Within r2SCAN+rVV10, SrIr2As2 in P3221 (temperature: 300) is found to have a largest principal value of the r2SCAN BTE lattice thermal conductivity tensor at 300 K of 4.13 W/m·K, an isotope-pure κ_ph at T = 300 K, averaged over directions (BTE, r2SCAN) of 2.81 W/m·K, a four-phonon (4ph) share of scattering among the phonons responsible for heat transport at 300 K from the Peierls–Boltzmann equation in r2SCAN of 3.1 %, a Λ at κ_cum/κ_L = 0.5 (r2SCAN phonon BTE, 300 K) of 50.8 nm, a κ_ph,a (300 K, r2SCAN BTE) of 2.14 W/m·K and a phonon thermal conductivity along b at 300 K from r²SCAN Boltzmann transport calculations of 2.14 W/m·K.